diamond cubic Si in Fd-3m, substitutional hydrogen (H_Si), charge state +1, off-site H (interstitial–vacancy-like), free-carrier scattering neglected, defect concentration 1×10²⁰ cm⁻³ by PBEsol (partly with r²SCAN force constants) + T-matrix and Boltzmann transport (remark: the same calculation in r2SCAN missed its lab check on dopants that give free carriers; from a small supercell, whose images affect the defect strongly; rough, as an atom is too loosely held to be harmonic; sensitive to a small gap between the defect's levels) -> κ_lat at 300 K with boundary scattering (L = 20 nm) 10.3 W/(m K), κ_lat at 300 K with boundary scattering (L = 100 nm) 16.3 W/(m K), κ_lat at 300 K with boundary scattering (L = 1000 nm) 20.1 W/(m K)
ZnInGaO4 in R3m, B on In's site, ordered model, neutral, B relaxed off the site, like an interstitial beside a vacancy, 1e20 defects/cm³, averaged over directions by HSE06 (partly with r²SCAN force constants) + T-matrix and Boltzmann transport (remark: the same calculation in r2SCAN missed its lab check; the real, disordered material conducts heat much less well) -> κ_lat at 300 K with boundary scattering (L = 20 nm) 4.48 W/(m K), κ_lat at 300 K with boundary scattering (L = 100 nm) 7.01 W/(m K), κ_lat at 300 K with boundary scattering (L = 1000 nm) 11.2 W/(m K)
beta-Si3N4 in P63/m, phosphorus-on-nitrogen substitution (P_N), 6h N site, charge +1, 1 unpaired electron, no free-carrier scattering, 1e20 defects/cm³, averaged over directions by r²SCAN + T-matrix and Boltzmann transport (remark: this method missed its lab check on dopants that give free carriers; the defect's scattering is probably a little low; leaves out scattering by the defect's spin or reorientation; this method makes the pure crystal's conductivity far too high) -> κ_lat at 300 K with boundary scattering (L = 20 nm) 17.9 W/(m K), κ_lat at 300 K with boundary scattering (L = 100 nm) 33.3 W/(m K), κ_lat at 300 K with boundary scattering (L = 1000 nm) 51.4 W/(m K)
wurtzite GaN in P63mc, arsenic-on-nitrogen substitution (As_N), neutral defects, 1 × 10²⁰ cm⁻³, directionally averaged by HSE06 (partly with r²SCAN force constants) + T-matrix and Boltzmann transport (remark: the same calculation in r2SCAN missed its lab check) -> κ_lat at 300 K with boundary scattering (L = 20 nm) 16.7 W/(m K), κ_lat at 300 K with boundary scattering (L = 100 nm) 36.6 W/(m K), κ_lat at 300 K with boundary scattering (L = 1000 nm) 70.1 W/(m K)
cubic In2O3, calcium-on-indium substitution (Ca_In), In(C2) site, q = -1, without phonon-carrier scattering, n_def = 1e20 cm⁻³ by HSE06 (partly with r²SCAN force constants) + T-matrix and Boltzmann transport (remark: the same calculation in r2SCAN missed its lab check on dopants that give free carriers; the defect's scattering is probably a little low) -> κ_lat at 300 K with boundary scattering (L = 20 nm) 3.66 W/(m K), κ_lat at 300 K with boundary scattering (L = 100 nm) 6.01 W/(m K), κ_lat at 300 K with boundary scattering (L = 1000 nm) 9.93 W/(m K)
bromellite (BeO), carbon-on-beryllium substitution (C_Be), charge state -4, off-site C (interstitial–vacancy-like), free-carrier scattering neglected, defect concentration 1×10²⁰ cm⁻³ by PBEsol (partly with r²SCAN force constants) + T-matrix and Boltzmann transport (remark: the same calculation in r2SCAN missed its lab check on dopants that give free carriers; the defect's scattering is probably a little low) -> κ_L (⊥ c, 300 K) 93.9 W/(m K), κ_L ∥ c at 300 K 99.4 W/(m K)
α-Al2O3 in R-3c, tantalum-on-aluminum substitution (Ta_Al), q = +2, defect density 1×10²⁰ cm⁻³, without phonon-carrier scattering, orientational average by PBEsol (partly with r²SCAN force constants) + T-matrix and Boltzmann transport (remark: the same calculation in r2SCAN missed its lab check on dopants that give free carriers; the defect's scattering is probably a little low; may not be converged in the phonon mesh) -> lattice thermal conductivity at 300 K with defect scattering from force-constant changes only 30.5 W/(m K)
4H-SiC in P63mc, gallium-on-carbon substitution (Ga_C), 4H phase, 1×10²⁰ defects/cm³ on C h sites, +2 charge state, spin moment 3 μ_B each, excluding scattering by free carriers, isotropic average by PBEsol (partly with r²SCAN force constants) + T-matrix and Boltzmann transport (remark: the same calculation in r2SCAN missed its lab check on dopants that give free carriers; leaves out scattering by the defect's spin or reorientation; from a small supercell, whose images affect the defect strongly) -> lattice thermal conductivity κ_L at 300 K in the mass-only approximation for defect scattering 198 W/(m K)